Calculated properties

r2SCAN gives ScZn₂Ga₃ (P4mm) a hyperbolic bandwidth of 0.00 eV, a chroma C* of 3, a CIELAB lightness of 89, an a* (+ red, − green) of -1, a b* of 3 and a lowest plasma energy ħω_p over all polarisations of 3.86 eV.
Measurements on SrBr2 (P4/n) find a density of 4216 kg/m³ (297 K) and a cohesive energy of 263.6 kcal/mol, or 3.81 eV per atom. r²SCAN+rVV10 predicts that SrBr2 (Pnnm) has a volumetric mass density of 3.70 g/cm³ and a cohesive energy of 4.01 eV atom⁻¹.
r²SCAN+rVV10 gives Cs₂TeO₃ (P-3) a net magnetic moment μ of 0.00 μ_B/atom.
r²SCAN+rVV10 gives RbB₂F₇ (C2/c) a wavenumber of the lowest optical phonon at the Γ point of 31 cm⁻¹ and a wavenumber of the highest vibrational mode at the Brillouin zone center with TO–LO splitting of 1297 cm⁻¹.
PBE predicts that YCu₄Zn (P-6m2) has a current spin polarization (I_maj − I_min)/(I_maj + I_min) of 0.0 %.
anisotropic Eliashberg theory in r²SCAN predicts that LaCd2 (P6/mmm) has a r2SCAN superconducting critical temperature from the anisotropic Eliashberg equations of 4.0 K.
PBEsol gives LaRh (Pnma) a net magnetic moment μ of 0.00 μ_B/atom.
r²SCAN+rVV10 gives Lu₃H₄Br₂ (P-3m1) a lowest plasma energy ħω_p over all polarisations of 0.44 eV, a solar absorptivity of a planar surface of 66 %, a localised surface plasmon Q factor (−ε1/ε2) for 633 nm light of 0.00, a reflectivity R(λ = 633 nm) of 37 % and a visible light transmittance of a 10 nm thick film of 41 %.